We ran DFT (LDA) on CH3Br (space group P21/c) and found that its CBM effective mass is 1.15 mₑ. We ran DFT (LDA) on VSn4 (space group I-42m, tetragonal) (remark: doubtful) and found that its maximum spin magnetic moment on a single atom is 0.769 μ_B. We ran DFT-r2SCAN on YGaCO (space group P6_3mc, hexagonal) and found that its threshold energy for strong absorption (10 per micrometer) is 3.245 eV, its power reflection coefficient at 589 nm is 24.02 %, its RI at 589 nm is 2.922, its imaginary part of the refractive index at 589 nm is 0.000, its RI at 193 nm is 2.621 and its imaginary part of the refractive index at 193 nm is 1.629. When Cr3NbZr2N6 (space group P3m1, trigonal) (using the Cr3NbTi2N6 cell parameters) is calculated with DFT-r2SCAN, the net spin moment is 0.37 μB/atom.